{"formula": "LuAgMg2S4", "sg": "Cmmm", "xc": "DFT-r2SCAN", "net moment [μB/atom]": 0.0}
{"formula": "HfMnFe2Co4", "sg": "#123", "xc": "DFT-r2SCAN", "net moment [μB/atom]": 1.9}